Calculations on As-doped CdTe (F-43m, 9.0×10²⁰ cm⁻³, 6.25% of Te sites substituted) (neutral dopants in a periodic supercell, lattice constants fixed at the undoped r2SCAN+rVV10 values, without SOC) with HSE06 on r²SCAN geometries (remark: not checked against measurements) yield a free-hole-to-acceptor ratio p/N<sub>A</sub> of 1 and a computed intrinsic band gap of the host material of 1.541 eV. With LAK on r²SCAN geometries, we obtain for Zn-doped GaSb (F-43m, 2.7×10²⁰ cm⁻³, 1.56% of Ga sites substituted) (neutral dopants in a periodic supercell, lattice constants fixed at the undoped r2SCAN+rVV10 values, without SOC) (remark: not checked against measurements) a free-hole-to-acceptor ratio p/N<sub>A</sub> of 1. Calculations on Li-doped ZnSe (F-43m, 3.4×10²⁰ cm⁻³, 1.56% of Zn sites substituted) (neutral dopants arranged periodically, fixed undoped r2SCAN cell, without spin-orbit interaction) with LAK on r²SCAN geometries (remark: not checked against measurements) yield a free-hole-to-acceptor ratio p/N<sub>A</sub> of 1. With LAK on r²SCAN geometries, we obtain for InAs (F-43m) with Sn on 3.12% of the As sites (5.6×10²⁰ cm⁻³) (periodic array of neutral dopants, at the undoped r2SCAN+rVV10 lattice, no spin-orbit coupling) (remark: not checked against measurements) a free-hole-to-acceptor ratio p/N<sub>A</sub> of 1.